Computed values

- V_O–H complex near the o-Hf0.5Zr0.5O2(100)/a-SiO2 interface, offset 3.0 Å from interface no. 1 toward the interior of the orthorhombic Hf0.5Zr0.5O2: DFT-HSE06 (remark: one site in one model; this method missed its lab check) transition level above valence band of orthorhombic Hf0.5Zr0.5O2 (+1/0) 4.95 eV